Computed values

Formula; Space group; Case; Method; Remark; Result; expt.
titanium(IV) oxide (TiO2); C2/c; (100) face; DFT (r2SCAN); -; surface energy γ 0.58 J m-2; TiO2 (rutile, P42/mnm): mean surface energy = 2.2 J/m² (calorimetry)
Mo1 O5 Sr2; P2_12_12_1; -; DFT (r2SCAN); -; formation enthalpy -2.84 eV per atom; -
Ba2 Sc2 Se5; Pnna; -; DFT (r2SCAN); -; formation enthalpy -2.08 eV per atom; -
Fe2 S2 Se1; Pmmn; -; r²SCAN+rVV10; -; "crystallographic density Dx 3.88 g/cm^3; E_hull (compound itself excluded from the hull) 100 meV/atom; cohesive energy per atom 4.14 eV per atom"; -
Co1 Mn6 Nb4 Si1 (01-12); P-3m1; non-spin-polarized; DFT (PBEsol); -; surface energy γ 3.13 J m-2; -
B2 Be2 Fe1; Pnnm; -; DFT (r2SCAN); -; "maximum local magnetic moment 1.31 μ_B; magnetization 0.00 T; spin polarization ratio at the Fermi energy (absolute value) 0.00 %; energy advantage of parallel spin alignment over the best alternative arrangement -25 meV per magnetic atom"; -
Be1 Pd1 (201); P2_13; -; DFT (r2SCAN); -; surface energy γ 1.69 J m-2; -
Ag1 Ba1 Cu1 Ge1 Se4; I-4; -; r²SCAN+rVV10; -; "crystallographic density Dx 5.75 g/cm^3; cohesive energy per atom 3.87 eV per atom"; -
Rb2 S1 Se2 Ti1; P-1; -; derived from the RPA on formation and cohesion (on r²SCAN's orbitals); -; RPA heat of formation per unit mass 2.058 kJ/g; -
Mo2 Se5; R-3m; -; r²SCAN+rVV10; -; theoretical band gap 0.00 eV; -
Y2W2O7; C2/m; -; r²SCAN+U; the magnetic order is undecided; magnetic moment 0.00 Bohr magnetons per atom; -
Co1 Ir1 (0001); P6_3/mmc; -; DFT (r2SCAN); -; surface energy γ 2.20 J m-2; -
ordered ZnTe0.6Se0.4; C2; -; r²SCAN+rVV10; -; "crystallographic density Dx 5.60 g/cm^3; E_hull (compound itself excluded from the hull) 15 meV/atom; cohesive energy per atom 2.77 eV per atom"; -
La4 Mn3 Ni1 O12; R-3; -; r²SCAN+U fit to orders, Monte Carlo; -; TC from Jij fitted to energies of spin configurations 435 K; -
Al3 Mo1 O6; Ia-3; -; harmonic phonons (r²SCAN+U, with PBEsol+U's Born charges); -; "lowest optical phonon frequency at Γ from r2SCAN+U (negative if imaginary) 92 cm⁻¹; highest zone-centre mode frequency from r²SCAN+U, neglecting LO–TO splitting 758 cm⁻¹; lowest vibrational frequency among modes that double the unit cell (r2SCAN with Hubbard U, negative for an unstable mode) 31 cm⁻¹; r2SCAN+U most negative phonon frequency (0 if no imaginary modes) 0 cm⁻¹; highest r2SCAN+U phonon frequency 831 cm⁻¹; centroid of the r2SCAN+U phonon DOS 444 cm⁻¹"; -
TaN; P-6; -; DFT (r2SCAN); -; theoretical band gap 0.00 eV; TaN (ε, hexagonal, P-62m): band gap = 0 eV (a metal, no gap)
Bi2 Hf2 Si3; Pmmn; -; r²SCAN+rVV10; -; formation enthalpy -0.31 eV per atom; -
Cu2 Ir1 Re2 Rh1 S8; P-1; -; hybrid DFT (HSE06); -; "theoretical minimum direct band gap 1.46 eV; theoretical band-gap energy (incl. SOC) 1.39 eV; crystallographic density Dx 7.07 g/cm^3; E_hull (compound itself excluded from the hull) 73 meV/atom"; -
Mo2 Na1 O15 P3 Rh1 Tl1; P1; -; r²SCAN+U; -; formation enthalpy -2.05 eV per atom; -
F13 In1 Zr3; P-3m1; -; r²SCAN+rVV10; -; compression modulus 43 GPa; -
InSe; I4/mcm; -; hybrid DFT (HSE06); -; theoretical band gap 0.00 eV; InSe (ε and β): band gap = 1.25 eV (298 K, direct, approximate)
Al3 C2; P-3m1; -; DFT (r2SCAN); -; "maximum local magnetic moment 0.10 μ_B; magnetization 0.00 T; spin polarization ratio at the Fermi energy (absolute value) 0.00 %; energy advantage of parallel spin alignment over the best alternative arrangement -20 meV per magnetic atom"; -
Co1 O4 Sn1; Cmcm; -; r²SCAN+U+rVV10; -; formation enthalpy -1.19 eV per atom; -
Co1 Mn1 N2 Sr1; Cc; -; DFT (r2SCAN); -; magnetic moment 0.00 Bohr magnetons per atom; -